monoclinic TeO2 (space group C2/c), Sn_{Te} center by r²SCAN+rVV10 with HSE06 band edges (remark: further charges may be stable) => number of unpaired electrons per defect of charge 0 0.00, number of unpaired electrons per defect of charge -1 1, number of unpaired electrons per defect of charge -2 0.00